glassy InGaZnO4, In atom (with a share of the trapped electrons; neighbours O at 2.08, 2.18, 2.21 and 2.27 Å; nearest metal Zn at 3.02 Å; 1.75 Å from the defect) at an O vacancy (charge 0; the missing O was bonded to 3 In; nearest metals In at 1.7 Å, In at 1.8 Å, In at 2.1 Å, Zn at 3.1 Å and In at 3.2 Å) | DFT (r2SCAN) (remark: a learned potential made the glass) | sphere-projected s population difference for the same atom (defective minus defect-free) 0.10